Simulation summary

| Compound | Space group | Method | Result |
|---|---|---|---|
| BaP2 | P21/c, monoclinic | hybrid DFT (HSE06) | computed least direct gap 1.12 eV |
| AuBa | Pm-3m, cubic | DFT (r2SCAN) | least plasma energy over polarisations 5.41 eV; share of sunlight that a flat surface absorbs 47 %; plasmonic quality −ε1/ε2 at 633 nm 0.29; reflectance at 633 nm 42 %; transmittance of daylight through a film 10 nm thick 54 %; contrast of the reflectance between polarisations at 633 nm 0 points |